Computed values

La$_5$In$_3$(100) slab (space group I4/mcm, #140), slab thickness = 12.7 Å by vdW-DF-C09 → DOS within ~0.2 eV of E$_F$ 1.309 states/eV per atom
MnIrCoAl (space group F-43m), (110) surface, 4.1 Å film by HSE → calculated band-gap energy 0.00 eV
U2Ni2In (space group P4/mbm), (100) surface, 11.2 Å film by BEEF-vdW (remark: doubtful: it includes the strain energy of another functional's geometry) → E$_{surf}$ 1.52 J m-2
TiMnCu4In2 (space group P4/mmm), Zr substituting for Ti, 1 in 4 by MACE-MPA-0 (machine-learned potential) → ΔE$_{sub}$ -0.29 eV
Hf3S2SeTe3 (space group P31m) by optB88-vdW → volume 27.3 Å3/atom
NaScIn$_2$Cl$_6$ (space group R3, #146), magnesium substituting for indium (MgIn) (site 2 of 2), on 1 of 8 sublattice sites by r²SCAN → ΔE$_{sub}$ -0.32 eV
BaGaSnSb$_3$ (space group P2$_1$/m, #11) by GGA-PBEsol → lattice parameter along the a axis 9.177 Å, lattice constant b 4.496 Å, lattice constant c 9.258 Å, ρ 6.040 g/cm3, average nearest-neighbor distance 2.911 Å, cell angle beta (conventional cell) 95.82 degrees
Sr3MnN3 (space group P63/m), (0001) surface, 7.8 Å film by GGA-PBEsol → maximum local spin moment 1.058 Bohr magnetons